First-principles data

[rev-vdW-DF2] single bromine atom substituted into the rhodium lattice 1.8 Å beneath the (100) face, Br shifts off the site during geometry optimization (remark: metastable, as the impurity lies over 1 eV lower away from the site): z(Br) − z(top atoms of clean surface) = -0.72 Å, displacement Δr of Br from its nominal lattice site = 1.11 Å, Br–Rh nearest-neighbour distance = 2.37 Å, atoms-in-molecules (AIM) charge of bromine = -0.07 e, maximum host-atom displacement = 0.35 Å
[r2SCAN+rVV10] clean In2O3(111) surface of the bixbyite phase, ligand transfer O* + TiF4 → O-TiF3* + F*, which hands F to a top In atom (originally bonded to 5 O), 1.78 nm² supercell: zero-point correction to the activation barrier from the adsorbed state = -0.02 eV, difference in zero-point vibrational energy between the transition state and the separated reactants = 0.01 eV, zero-point vibrational energy correction to the adsorption energy before reaction = 0.03 eV
[r2SCAN meta-GGA] a-In–Ga–Zn–O with cation ratio In:Ga:Zn = 1:2:1, O atom (bonded to 1 Ga and 2 Zn; 3.36 Å from the defect) at an O vacancy holding one H (charge +1; as H on metal; the missing O was bonded to 1 Ga and 3 Zn; nearest metals Zn at 1.7 Å, Zn at 1.9 Å, Zn at 2.1 Å, Ga at 2.7 Å and In at 3.5 Å) (remark: such values missed their lab check; a learned potential made the glass): ¹⁷O quadrupole coupling C_Q (eQV_zz/h) = 3.35 MHz, quadrupolar asymmetry parameter η_Q = 0.67
[r2SCAN-D4//ωB97X-D3(BJ)] gas-phase electron-impact dissociative ionization N2H + e⁻ → N⁺ + NH + 2e⁻, parent molecule: diazenyl radical (remark: not checked against measurements; the neutral has a lower form): thermodynamic threshold energy at 0 K = 20.70 eV
[binary-encounter-Bethe (BEB) theory on Hartree-Fock orbitals with an ωB97M-V threshold] gaseous SnF2I, name: difluoroiodotin (remark: not checked against measurements): peak electron-impact TICS = 9.47 Å², electron energy at the ionization cross section maximum = 73 eV
[transition-state theory on HSE06-D3(BJ)//r2SCAN+rVV10] amorphous WO3 with 4.1 OH per nm² (a model of tungsten's native oxide), reaction HfCp(NMe2)3 → Hf(C5H5)(NMe2)2* + NMe2* (HfCp(NMe2)3 = (cyclopentadienyl)tris(dimethylamido)hafnium), 1.46 nm² cell, gas at 10 Pa (remark: r2SCAN+rVV10 missed its lab check on sticking probabilities; one patch of a glass that a learned potential made; the product can fall back, so it assumes a further step that takes 1 s; with estimated vibrations): common logarithm of the net per-site reaction rate in s⁻¹ at 150 °C, competition from other reactions ignored = 1.9, common logarithm of the net per-site reaction rate in s⁻¹ at 250 °C, competition from other reactions ignored = -1.8, common logarithm of the net per-site reaction rate in s⁻¹ at 350 °C, competition from other reactions ignored = -4.3, common logarithm of the net per-site reaction rate in s⁻¹ at 450 °C, competition from other reactions ignored = -6.2
[HSE06 on r2SCAN geometries] amorphous InGaZnO4 generated with a cooling rate of 270 K/ps, O atom (neighbours Zn at 1.89 Å (which has 4 O), Zn at 1.90 Å (4 O), In at 2.06 Å (5 O); 2.43 Å from the defect) at interstitial H (charge 0; as H on metal; nearest metals Zn at 1.8 Å, In at 2.1 Å, In at 2.7 Å, Ga at 3.2 Å and In at 3.5 Å) (remark: a learned potential made the glass; the structure isn't a minimum in HSE06; this form is never the stable one in HSE06): s-like net spin within the atom's PAW radius = 0.004 electrons, spin-up minus spin-down p occupancy of the atom's PAW sphere = 0.124 electrons
[HSE06-D3(BJ)//r2SCAN+rVV10] amorphous Al2O3 with 7.2 OH per nm², reaction [C6H6N]* + Mo(PhEt)2 → [C6H6N]Mo(PhEt)* + PhEt (Mo(PhEt)2 = bis(ethylbenzene)molybdenum) at a full inhibitor layer of aniline (bound by aniline + OH* → C6H6N* + H2O; 4.5 per nm²), less one molecule per cell,, 1.11 nm² cell (remark: not checked against measurements; from a constrained structure, not a true saddle; one patch of a glass that a learned potential made; the constraint may raise the top; the slab has a lower form): saddle-point energy relative to the isolated reactants = 3.10 eV, activation energy E_a referenced to the adsorbed state = 4.07 eV
[BEEF-vdW on rescaled rev-vdW-DF2 geometries] Co/Si-terminated CoSi(100) with one Si atom 3.0 Å below the surface replaced by O, O shifts off the site during geometry optimization (remark: the same calculation in rev-vdW-DF2 missed its lab check on pure metals; the clean slab may be magnetic): ΔE for host + H2O(g) → host with O replacing one Si + H2(g) + Si(s) = 3.66 eV
[BEEF-vdW on rescaled rev-vdW-DF2 geometries] Ga_Al in CuAl2(001) (θ phase, Al termination, depth 2.3 Å) (remark: the same calculation in rev-vdW-DF2 missed its lab check on pure metals): Ga-on-Al defect formation energy E_f (chemical potentials: gas-phase GaH3 − 3/2 H2 for Ga, elemental solid for Al) = -1.15 eV, E_seg (vs. equivalent site 4.7 Å deep, negative when this site is preferred) = -0.01 eV
[DLPNO-CCSD(T)/CBS//B3LYP-D4 plus ωB97M-V/SMD solvation] Si–O scission in Si(OH)F2-OH(aq) by HF + H3O⁺, 3 additional explicit water molecules, 1 M preassociated etchant, associative pathway (remark: this method missed its lab check): free energy of activation ΔG_act (25 °C, max. rise from reactants or any prior minimum) = 51.2 kJ/mol, log10 of the reaction rate per bond in 1/s from the Eyring equation at 25 °C with the preassociated etchant complex at 1 M = 3.8
[RPBE on rescaled r2SCAN geometries] MoP (space group P-6m2), free-standing 0.84 nm thick (10-10) film, 6 atomic layers, unlike faces with the top one P-terminated (remark: this method missed its lab check on elements' work functions): average work function of the top and bottom surfaces = 4.57 eV
[a collision-limit estimate on ωB97M-V//PBE0-D3(BJ)] gas-phase reaction Ga(SH)3 → Ga(SH)2 + SH (remark: not checked against measurements): log10 of an upper bound on the high-pressure rate constant in s⁻¹ at 200 °C = -19.1, log10 of an upper bound on the high-pressure rate constant in s⁻¹ at 300 °C = -12.6, log10 of an upper bound on the high-pressure rate constant in s⁻¹ at 400 °C = -8.1
[r2SCAN+rVV10] adsorbate-free Cu(111), band of the wag of CH2 bonded to C and S (mixed with the rock of CH3 bonded to C; one mode per cell) at the reacting site after the step EtSH → SEt* + H* (EtSH dissociates at a bond to H), 0.9 nm² surface cell (remark: such values missed their lab check in r2SCAN+rVV10; the product may have lower forms): ω_harm = 1247 1/cm, harmonic band position after H → D exchange = 992 1/cm
[r2SCAN meta-GGA] Σ77 (645)[11-2] symmetric tilt grain boundary in fcc Al: maximum interstitial hole radius (hole center to nearest nucleus) = 2.34 Å
[optB88-vdW//rev-vdW-DF2] adlayer of AlF on the Al-terminated (110) surface of Al3Ti, supercell area of 1.4 nm² (remark: not checked against measurements): coverage-averaged adsorption energy at 0.7/nm², per adsorbate, negative when stable = -1.77 eV, coverage-averaged adsorption energy at 2.1/nm², per adsorbate, negative when stable = -1.82 eV, coverage-averaged adsorption energy at 6.4/nm², per adsorbate, negative when stable = -1.87 eV, coverage-averaged adsorption energy at 8.6/nm², per adsorbate, negative when stable = -1.86 eV
[r2SCAN+rVV10] SiCl4/chlorinated m-HfO2(-111) with 2.3 terminal + 6.9 bridging Cl nm⁻², intact molecule, surface coverage 0.76 nm^-2: Bader net charge on the adsorbed molecule or its fragments = 0.01 e, change in vacuum level on adsorption = -0.06 eV
[PBE0-D3(BJ)] gas-phase reaction Co(acac)3 + HF → CoF(acac)2 + Hacac, acac: acetylacetonato (remark: not checked against measurements; the products need a change of spin; the barrier from the reactants' complex may be much higher): ΔH^‡ at 298 K for one step, referenced to isolated reactants = 92.3 kJ/mol, entropy of activation at 298 K and 1 bar (elementary step, from separated reactants) = -116 J/(mol K)
[PBE0-D3(BJ)/SMD//B3LYP-D4] the aqueous cleavage of the Si-Ge bond of Si(GeH3)(OH)2-GeH3 (a cluster model of SiGe) by F⁻ with NH4⁺, 3 further explicit waters, etchant at 1 mol/L, its parts already together, associative path (remark: this method missed its lab check): Gibbs free energy of association of the separated reactants into the reactant complex at 25 °C = 2.5 kJ/mol, relative Gibbs energy of TS1 (Si-F formation, 25 °C, separated reactants taken as zero) = 42.2 kJ/mol, ΔG(INT1, adduct) at 25 °C relative to separated reactants = 22.7 kJ/mol, free energy of the second transition state (Si–Ge bond breaking) relative to the isolated reactants at 25 °C = 35.7 kJ/mol, G(INT2) − G(separated reactants) at 25 °C (bond broken, new group on the center) = 15.7 kJ/mol, Gibbs free energy of TS3 (H transfer) relative to the separated reactants at 25 °C = 18.8 kJ/mol
[PBE0-D3(BJ)] gas-phase reaction Co(MeCp)2 + H2 → Co(MeCp)H + MeCpH (remark: not checked against measurements; the saddle lies below the separated products; a ground state's spin is unsure; the products need a change of spin; oxidative addition wasn't searched): ΔH^‡ at 298 K for one step, referenced to isolated reactants = 132.3 kJ/mol, entropy of activation at 298 K and 1 bar (elementary step, from separated reactants) = -105 J/(mol K)
[PBEsol (partly with r2SCAN force constants) + T-matrix and Boltzmann transport] 4H-silicon carbide, La replacing Si, 4H, Si(k) site, q = -1, free-carrier scattering neglected, directionally averaged (remark: the same calculation in r2SCAN missed its lab check on dopants that give free carriers; the defect's scattering is probably a little low; from a small supercell, whose images affect the defect strongly): lattice thermal conductivity at room temperature for a defect concentration of 1 × 10¹⁷ cm⁻³ = 421 W m⁻¹ K⁻¹, κ_L at room temperature with 1 × 10¹⁸ defects/cm³ = 394 W m⁻¹ K⁻¹, κ_ph (T = 300 K, n_def = 1 × 10¹⁹ cm⁻³) = 288 W m⁻¹ K⁻¹, phonon thermal conductivity at room temperature and a defect density of 1 × 10²⁰ cm⁻³ = 121 W m⁻¹ K⁻¹
[spin-polarized r2SCAN+rVV10 on geometries relaxed without spin] shorted Hf0.5Zr0.5O2-based FeCAP (Pca21 phase, (001) orientation) with MoSi2(001) electrodes terminated by silicon, 8 cation planes thick, ordered alloy, tetragonal MoSi2 strained to fit the film, abrupt single-domain model, polarization counted from cubic fluorite, polarized from bottom to top, with one O vacancy in the outermost layer at the top interface, one per 53 Å², neutral cell (remark: not checked against measurements): formation energy of a vacancy with respect to O2 at 0 K, without correction = 4.73 eV
[r2SCAN meta-GGA] B2 TlY, crystal structure from r2SCAN: resistivity–mean free path product, constant-λ approximation = 19.0 ×10⁻¹⁶ Ω m²
[ωB97X-D3(BJ)] gaseous ZnCl2(SMe2)⁺, doublet, in loosely held pieces, cation of: dichloro(dimethyl sulfide)zinc: zero-point energy = 2.152 eV
[LAK] In4RhCa (space group Pmma), crystal structure from r²SCAN, cell edges b, c, a in order of increasing length: ⟨v_F⟩ = 8.26 ×10⁵ m/s
[harmonic transition-state theory on optB88-vdW//rev-vdW-DF2] surface reaction SiH2N(CH3)2_ads → N(CH3)2_ads + SiH2_ads over Mo(321) (remark: the same calculation in rev-vdW-DF2 missed its lab check on barriers): lg(k_fwd/s⁻¹) at 200 °C = 10.1, lg(k_fwd/s⁻¹) at 300 °C = 10.8, lg(k_fwd/s⁻¹) at 400 °C = 11.2, base-10 logarithm of the per-site reverse rate constant in s⁻¹ at 300 °C and unit coverages = 2.8
[HSE06 hybrid DFT] rutile stannic oxide, Mn replacing Sn, ground-state structure at each charge state q (remark: the supercell may bias an open shell's anisotropy; not checked against measurements): lowest principal value of the elastic dipole tensor for q = -1, E_F = E_VBM (positive = expansive) = -8.0 eV, intermediate principal value of the force dipole tensor (elastic dipole, positive for dilation of the crystal) in the -1 charge state, E_F at the valence band top = -1.8 eV, highest principal component of the elastic dipole tensor, P_max (charge state -1, Fermi level at the valence band maximum, positive for expansion of the host) = -0.6 eV
[ωB97M-V//ωB97X-D3(BJ)] Br⁻ + GeF3 dissociation channel of isolated GeF3Br⁻ (remark: not checked against measurements): dissociation energy at 0 K = 1.96 eV
[r2SCAN+rVV10 with HSE06 band edges] h-boron nitride, W replacing B, optimal growth conditions for doping, W at 0 eV and B at -1.75 eV on a chemical-potential scale where the pure elements are 0 (remark: not converged with the cell's size; an unsure finite-size correction; not checked against measurements): formation energy at the VBM for charge state +3 = 2.28 eV, formation energy at the VBM for charge state +2 = 2.08 eV
[RPBE + Boltzmann transport with electron-phonon scattering] barium monosilicide (BaSi) (space group Cmcm), lattice parameters ordered b > a > c (remark: the same calculation in r2SCAN missed its lab check): electron-phonon resistivity at 295 K along [100] = 114 uOhm cm, phonon-limited electrical resistivity along b at 295 K = 190 uOhm cm, c-axis phonon-limited resistivity at 295 K = 33.6 uOhm cm, resistivity due to phonon scattering at T = 295 K (1/σ_avg, with σ averaged over directions) = 68.5 uOhm cm, λ_mfp at 295 K, from ρλ/ρ_e-ph = 8.03 nm
[PBE0-D3(BJ)/SMD//B3LYP-D4 with 12 explicit outer waters] [Cu(H2O)6]^2+ + NH2OH <=> [Cu(NH2OH)(H2O)5]^2+ + H2O (aqueous), ligand, in any protonation state: hydroxylamine (remark: the same calculation in ωB97M-V/SMD missed its lab check; the method's mean absolute error on like measurements is 2.2 log units): log10 of the stability constant at 25 °C = 6.2
[HSE06 on r2SCAN geometries] a-In–Ga–Zn–O with cation ratio In:Ga:Zn = 4:1:1, O atom (bonded to 3 In and 1 Zn; 2.89 Å from the defect) at interstitial H (charge -1; as H on metal; nearest metals Zn at 1.7 Å, In at 2.3 Å, In at 2.4 Å, In at 2.5 Å and In at 3.0 Å) (remark: such values missed their lab check; a learned potential made the glass; usually not the lowest form at this charge; includes a lasting rearrangement of the glass): ¹⁷O quadrupole coupling C_Q (eQV_zz/h) = 2.71 MHz